Computed values

compound  space group  method  remark  ΔEf [eV atom⁻¹]
tetragonal lutetium iridium silicide (LuIrSi3)  I4mm  HSE  -  -0.8
orthorhombic PtPO2F6  Cmmm  r²SCAN+rVV10  -  -1.4
cubic Mg4LaY intermetallic  F-43m  PET-OMAD-S (machine-learned potential)  -  -0.1
HfVInN  P-3m1  GGA-PBEsol  -  -0.9
LuWN3  R3c  SCAN  doubtful: it includes the strain energy of another functional's geometry  -1.1
AgCuMgSiSe4  I-4  PET-OMat-S (machine-learned potential)  -  -0.5
monoclinic BaRu2S4O2  C2  GGA-PBEsol  -  -0.9
Ba3CaS4  Cmmm  GGA-PBEsol  -  -2.1
tetragonal AuLi4 intermetallic  I4/mmm  MS-B86bl  -  -0.3
orthorhombic indium gallium nitride (In2Ga3N5)  Imm2  PET-OMat-S (machine-learned potential)  -  -0.3
MoAu2  Fd-3m  PET-OMat-S (machine-learned potential)  -  0.7
TaWNb2C4  P3m1  HSE  doubtful: it includes the strain energy of another functional's geometry  -0.2
orthorhombic lead metastannate (PbSnO3)  Cmcm  GGA-PBEsol  -  -1.5
tetragonal AgGa3As2Te2  P-4m2  PET-OMAD-S (machine-learned potential)  -  -0.2
trigonal sodium silver platinum fluoride (NaAgPtF6)  P312  r²SCAN+rVV10  -  -1.8
tetragonal V2Ni3 intermetallic  I4/mmm  HSE  -  -0.1
tetragonal Y4FeRuNi2 intermetallic  I4/mmm  HSE  -  -0.2
hexagonal zirconium iridium germanide (ZrIrGe)  P-62m  SCAN+rVV10  doubtful: it includes the strain energy of another functional's geometry  -1.1
orthorhombic copper(I) dicyanamide (CuC2N3)  Cmcm  DFT-LDA  doubtful: it includes the strain energy of another functional's geometry  0.3
tetragonal titanium rhodium copper silicide (TiRhCuSi2)  I-4m2  BEEF-vdW  -  -0.5
hexagonal CuZn2Ga intermetallic  P63/mmc  HSE  -  0.0
tetragonal Cu2CaSiSe4  I-42m  SCAN  doubtful: it includes the strain energy of another functional's geometry  -0.8
trigonal lutetium scandium copper oxide (LuScCu2O4)  P-3m1  MACE-MPA-0+D3(BJ) (machine-learned potential)  -  -2.5
rhombohedral Al5N3P2  R3m  PET-MAD-S 1.6 (machine-learned potential)  -  -0.9